Crystal & Space group & Case & Functional & Remark & Result \\
\hline
CF3COOH adsorbed at the a-SiO2 surface with an F density of 4.1 per nm² & - & coverage 0.69 per nm², intact & r²SCAN+rVV10 & one small patch, and a learned potential made the glass; the surface is metastable, as it has a lower form & shortest H···O hydrogen-bond distance in O-H···O, adsorbate as donor 1.82 Å; largest O-H bond length change upon adsorption 0.013 Å; largest C-F bond length change upon adsorption 0.009 Å; largest C-O bond length change upon adsorption -0.006 Å \\
wurtzite GaN with B on 4.17% of the cation sites & - & (0001) film at +2% biaxial strain, one quasi-random Ga46B2N48 cell, uniform polarization reversal through the layered hexagonal structure & HSE06 on r²SCAN+rVV10 geometries & - & calculated band gap (at the transition state) 3.11 eV \\
CH2CH(a) → C2H2(a) + H(a) on the Si-terminated (10-12) face of TaSi2 & - & - & optB88-vdW//rev-vdW-DF2 & not checked against measurements & reaction energy for separately adsorbed reactants and products -0.08 eV \\
reaction Ta((CH3)3CN)(N(CH3)2)2* → Ta(N(CH3)2)2* + (CH3)3CN* on Al-terminated Al3Ta(110) & - & - & RPBE//rev-vdW-DF2 & this method puts whole depositions too far uphill & reaction energy for separately adsorbed reactants and products 0.52 eV \\
monoclinic HfO2 & P21/c & F on O's site next to N on O's site, charge -1, spin 1/2, on the O site with 4 Hf at a mean 2.20 Å and the O site with 3 Hf at a mean 2.08 Å, about C1 symmetry, nucleus: Hf with 7 O at 2.05 to 2.23 Å, 3.38 Å from the atom with the most spin & HSE & hardly checked against measurements for such a metal; the orbital term is left out, and may be large; the isotropic part lacks core polarization & Hf-177 isotropic HFCC 17.7 MHz; axial part (A∥ − A_iso)/2 of the ¹⁷⁷Hf hyperfine tensor -0.97 MHz \\
aqueous [Mn(C2H6O7P2)(H2O)4] & - & octahedral, sextet, ligand bound by 2 phosphoryl O, protonated at alcohol O and phosphoryl O ×2; ligand, in any protonation state: 1-hydroxyethane-1,1-diphosphonate & ωB97M-V/SMD//B3LYP-D4 with no outer waters & - & lowest Wiberg bond order from Mn to the ligand's phosphoryl O 0.17; highest Wiberg bond order from Mn to the ligand's phosphoryl O 0.18; minimum manganese–water Wiberg bond index 0.14; max Wiberg BO for Mn–aqua bonds 0.15 \\
gas-phase ion-pair formation e⁻ + AlHEt → AlH⁻ + C2H5⁺ + e⁻ & - & - & ωB97M-V//ωB97X-D3(BJ) & not checked against measurements & thermochemical onset at 0 K 9.53 eV \\
Ga–O scission by HF(aq) in a cluster model of In, Ga, Zn or Sn oxide such as IGZO or ITO (Ga(OH)2(H2O)–OIn(OH)2(H2O)) & - & 3 further explicit waters, etchant at 1 mol/L, a path on which the metal first binds the new group & ωB97M-V/SMD//B3LYP-D4 & this method missed its lab check; the metal has fewer neighbors than in many solids, so may react far more easily than its film; the metal may hold too few waters; ωB97M-V's barriers on metals are below measured ones; forms with a further bridge, which can be much lower, were left out & gas-phase electronic contribution to the activation free energy at 25 °C 78.9 kJ/mol; implicit solvation contribution to the free energy barrier at 25 °C -48.8 kJ/mol; zero-point correction to the Gibbs free energy barrier at 25 °C -2.5 kJ/mol; ΔH‡_thermal (25 °C, excl. ZPE) 1.0 kJ/mol; −TΔS‡ at 25 °C -1.6 kJ/mol \\
the aqueous equilibrium [Cr(H2O)6]³⁺ + C2H4NO2⁻ ⇌ [Cr(C2H4NO2)(H2O)4]²⁺ + 2 H2O & - & ligand, in any protonation state: glycinate & r²SCAN-D4/SMD//B3LYP-D4 with no outer waters & the same calculation in ωB97M-V/SMD missed its lab check; the method's mean absolute error on like measurements is 8.8 log units & log10 of the complex formation constant at 25 °C 24.0 \\
CH2CH* on mixed Ru/Si-terminated RuSi(110) (CsCl structure) & - & - & r²SCAN+rVV10//rev-vdW-DF2 & the same calculation in rev-vdW-DF2 missed its lab check & ΔE_form (ref. CH4(g) and H2(g)) 2.04 eV \\
calcium fluoride & Fm-3m, No. 225 & fluorite-type structure, in shear on (111) along [11-2], other stresses relaxed & r²SCAN & - & shear stress (true) at 1.4% applied shear strain 0.69 GPa; shear stress (true) at 3.5% applied shear strain 1.73 GPa; shear stress (true) at 7% applied shear strain 3.46 GPa; shear stress (true) at 10.5% applied shear strain 5.18 GPa; shear stress (true) at 14% applied shear strain 6.80 GPa \\
amorphous Si3N4 surface with 4.3 NH2 and 4.3 NH groups per nm² & - & surface N atom (bonded to 3 Si; 3.7 Å below the adsorbate-free surface's top heavy atom) beside reacted CF3COOH (split into C2F3O2 (on Si) and H (on N)), coverage 0.86 per nm² & r²SCAN+rVV10 & one small patch, and a learned potential made the glass; the surface is metastable, as it has a lower form; other products may be lower & minimum bond distance r_min(N–Si) 1.74 Å; maximum bond distance r_max(N–Si) 1.81 Å \\
dissociation step *CCHCHCCCHCC → *CCHCHCCCHC + *C on the (211) facet of Ir & - & - & harmonic transition-state theory on RPBE//rev-vdW-DF2 & - & base-10 logarithm of the forward reaction rate constant in s⁻¹ at 200 °C -0.6; base-10 logarithm of the forward reaction rate constant in s⁻¹ at 300 °C 1.9; base-10 logarithm of the forward reaction rate constant in s⁻¹ at 400 °C 3.6; base-10 logarithm of the per-site reverse rate constant in s⁻¹ at 300 °C and unit coverages 1.4 \\
the aqueous cleavage of the B-O bond of [B(OH)F2-OSiH3]⁻ (a cluster model of borosilicate glass) by water & - & 3 further explicit waters, in pure water, dissociative path & r²SCAN-D4/SMD//B3LYP-D4 & this method missed its lab check; rough, as its top isn't a saddle & largest free energy barrier at 25 °C measured from the reactants or any preceding minimum 90.6 kJ/mol; common logarithm of the transition-state theory (TST) rate per bond per second in pure water at 25 °C -3.1 \\
Ga_i in amorphous SiO2 & - & charge +1, Fermi level at mid-gap, mean over cells' lowest sites & r²SCAN+rVV10 on r²SCAN geometries & not checked against measurements; a learned potential made the glass & insertion energy relative to bulk Ga 0.89 eV; solution energy relative to a free Ga atom -2.15 eV \\
Si0.5Ge0.5(100), with OH on each dimer's Si and H on its Ge, on alternate sides of the row & - & etch step (*Ge)(*GeH)(*Si)Si(OH) + HF(g) + H2O(g) → (*Ge)(*GeH)(*Si)SiF + H2O(g) + H2O(g) (HF replacing OH, with H2O as the proton's relay), at the Si that starts bonded to O at 1.66, Si at 2.36, Ge at 2.40 and Ge at 2.47 Å, whose 1.66 Å bond breaks, 1.22 nm² cell & r²SCAN+rVV10 & one random arrangement of the alloy; the saddle covers only part of the step & ZPE correction to Ea (adsorbed state → TS) -0.03 eV; zero-point vibrational energy (ZPVE) contribution to the transition state energy relative to isolated reactants 0.18 eV \\
gallium phosphide & - & Co_i & r²SCAN with HSE06 band edges & a lower state may be missing & 0–0 transition energy for hole capture starting from charge state 0 1.39 eV; Franck–Condon relaxation energy on hole trapping by the 0 charge state 0.39 eV; PL FWHM (300 K, hole capture, initial charge 0) 0.34 eV \\
CsCl-type rhodium aluminide & - & - & RPBE + Boltzmann transport with electron-phonon scattering & the same calculation in r2SCAN missed its lab check on Hall coefficients for a constant mean free path & weak-field ordinary Hall coefficient at 295 K 2.28 ×10⁻¹⁰ m³/C; Hall mobility limited by electron-phonon scattering at T = 295 K 47 cm² V⁻¹ s⁻¹ \\
gas-phase reaction In(acnac)3 → In(acnac)2 + acnac & - & acnac: 4-methylamino-3-penten-2-onato & a collision-limit estimate on ωB97M-V//PBE0-D3(BJ) & not checked against measurements & maximum possible log10 k∞ at 200 °C, k∞ in s⁻¹ -18.4; maximum possible log10 k∞ at 300 °C, k∞ in s⁻¹ -11.4; maximum possible log10 k∞ at 400 °C, k∞ in s⁻¹ -6.5 \\
pair of neutral Nb and Au atoms in vacuum & - & lowest electronic state found, positive if the Au end is positive & scalar-relativistic r²SCAN & - & dipole moment at R = 0.35 Å -2.38 D; dipole moment at R = 0.4 Å -5.90 D; dipole moment at R = 0.45 Å -1.77 D; dipole moment at R = 0.5 Å -2.40 D; dipole moment at R = 0.6 Å -4.03 D; dipole moment at R = 0.7 Å -5.61 D \\
hydroxylated monoclinic ZrO2(-111), with 4.5 bridging OH per nm² & - & reaction [C4H10O3P]H* + Ru(EtCp)2 → [C4H10O3P]Ru(EtCp)* + EtCpH (Ru(EtCp)2 = bis(ethylcyclopentadienyl)ruthenium) at a full inhibitor layer of butylphosphonic acid (bound by BuPO3H2 + OH* → PC4H10O3* + H2O; 4.5 per nm²), less one molecule per cell,, 1.33 nm² cell & ωB97M-V//r²SCAN+rVV10 & not checked against measurements; the reference layer relaxed to a lower form & reaction energy from the separated reactants to the adsorbed products 1.07 eV; ΔEr for non-interacting reactants going to non-interacting products 2.03 eV \\
the reaction HCl* → Cl* + H* on Mo/N-terminated β-Mo2N(001) & - & - & RPBE//rev-vdW-DF2 & not checked against measurements & reaction energy for separately adsorbed reactants and products -1.79 eV \\
oxygen vacancy with incorporated nitrogen near the interface of amorphous SiO2 on amorphous InGaZnO4, model 2 & - & 1.2 Å into the amorphous InGaZnO4 from interface 1 & HSE & one site in one model; this method missed its lab check & a_iso (14N, atom with the most spin, q = +3) 16.5 MHz \\
Se adsorbed on free-standing single-layer 2H-MoS2 & - & - & HSE & not checked against measurements & binding energy of the free neutral atom to the sheet (positive if bound) 1.13 eV \\
amorphous indium-gallium oxide (1:1 In:Ga) & - & O atom (bonded to 3 In and 1 Ga at 1.91 to 2.27 Å), defect-free, quenched sample 2 & LAK on r²SCAN geometries & such values missed their lab check; a learned potential made the glass & ¹⁷O NMR quadrupolar coupling parameter C_Q -0.97 MHz \\
aqueous [WO2(C6H4O2)(OH)(H2O)]⁻ & - & distorted octahedral, singlet, ligand bound by 2 phenolic O; ligand, in any protonation state: catecholate & B3LYP-D4/C-PCM with no outer waters & - & r(O–H) for the most positive H 0.970 Å; zero point energy EZP 341.5 kJ/mol; coordination number of W 6 \\
a shorted capacitor of polar (Pca21) Hf0.5Zr0.5O2 (001) between Ta(001) electrodes & - & 8 cation planes thick, ordered alloy, bcc Ta strained to fit the film, abrupt single-domain model, polarization counted from cubic fluorite, at the interface that the polarization points toward & r²SCAN+rVV10 & not checked against measurements; the film reconstructed here & interplanar distance from the film's interfacial cation layer to the nearest electrode plane 2.51 Å; buckling of the first electrode layer 0.40 Å; electrode Bader charge (half nearest the interface) 2.54 e/nm²; mean O Bader charge (outermost O sites of the film) -1.37 e; furthest extent of the film's oxygen beyond its last cation layer towards the electrode 1.07 Å \\
amorphous InGaZnO4 quenched at 270 K/ps & - & O atom (bonded to 2 In and 2 Zn; 3.34 Å from the defect) at an O vacancy holding two H (charge 0; as two H on metals; the missing O was bonded to 2 Ga and 1 Zn; nearest metals Zn at 1.8 Å, Ga at 2.0 Å, Ga at 2.2 Å, In at 3.6 Å and Zn at 3.7 Å) & HSE06 on r²SCAN geometries & such values missed their lab check; a learned potential made the glass; includes a lasting rearrangement of the glass & ¹⁷O NMR quadrupolar coupling parameter C_Q -3.33 MHz \\
the gas-phase reaction SiH2(NHtBu)2 → SiH2(NH2)(NHtBu) + Me2C=CH2 & - & - & ωB97M-V//PBE0-D3(BJ) & not checked against measurements & ΔH‡ (298 K), one step 300.0 kJ/mol; Gibbs free energy of activation at 298 K and 1 bar (one step) 301 kJ/mol; Gibbs free energy of activation at 500 K and 1 bar (one step) 302 kJ/mol; Gibbs free energy of activation at 700 K and 1 bar (one step) 303 kJ/mol \\
clean Ru(0001) surface & - & O atom (in C5O5W; bonded to C, and to Ru of the surface; O-C 1.25 Å, O-surface Ru 2.16 Å) of reacted W(CO)6 (split into C5O5W (on Ru) and CO (on Ru)), coverage 0.99 per nm² & r²SCAN+rVV10 & other products may be lower & height h above the top non-H atom of the adsorbate-free slab 2.1 Å \\
reaction Co(CO)3(NO)(g) + Al(CH3)3(g) → CoAl(s) + HCN(g) + 4 CO(g) + 5/2 H2(g) + CH3(g) & - & - & RPBE//rev-vdW-DF2 & this method missed its lab check, putting depositions too far uphill & electronic energy change of the reaction, ΔE 4.50 eV; ΔG at 200 °C with each gas at 1 bar -0.15 eV; ΔG at 300 °C with each gas at 1 bar -0.96 eV; ΔG at 400 °C with each gas at 1 bar -1.77 eV \\
pair of neutral Ne and I atoms in vacuum & - & lowest electronic state found, relative to the separate atoms & scalar-relativistic CCSD(T) & not checked against measurements & interatomic potential energy U(r) at r = 0.2 Å 9517.1 eV; interatomic potential energy U(r) at r = 0.25 Å 5865.0 eV; interatomic potential energy U(r) at r = 0.3 Å 3889.4 eV; interatomic potential energy U(r) at r = 0.35 Å 2716.9 eV; interatomic potential energy U(r) at r = 0.4 Å 1940.3 eV; interatomic potential energy U(r) at r = 0.45 Å 1402.2 eV \\